DFT results

δ-tungsten mononitride [P-6m2], ε_[0001] = +4.5%, uniaxial | r2SCAN | a 2.817 Å | c-axis lattice parameter 3.018 Å | density ρ 15.84 g/cm³ | mean nearest-neighbour (NN) spacing 2.219 Å | minimum first-shell distance around W 2.219 Å | longest center-to-vertex distance in the W coordination polyhedron 2.219 Å; vs experiment: unstrained WN (hP2, P-6m2): a = 2.9 Å; unstrained WN (hexagonal, P-6m2): density = 15940 kg/m³
ZnSnCl6 [R-3], -1.5% biaxial strain in the (0001) plane | HSE06 | a 6.134 Å | c-axis lattice parameter 17.00 Å | density ρ 3.567 g/cm³ | mean nearest-neighbour (NN) spacing 2.455 Å | minimum first-shell distance around Sn 2.451 Å | longest center-to-vertex distance in the Sn coordination polyhedron 2.451 Å
PbSn5Te6 [C2/m] | r2SCAN | a 7.838 Å | b lattice parameter 13.58 Å | c-axis lattice parameter 7.844 Å | density ρ 6.606 g/cm³ | mean nearest-neighbour (NN) spacing 3.178 Å | β (conventional cell) 109.4 deg
ordered Sc0.6In0.4N [Immm], under biaxial strain of -1.5% in the (100) plane | r2SCAN | a 3.257 Å | b lattice parameter 4.512 Å | c-axis lattice parameter 15.84 Å | density ρ 6.202 g/cm³ | mean nearest-neighbour (NN) spacing 2.235 Å | minimum first-shell distance around Sc 2.202 Å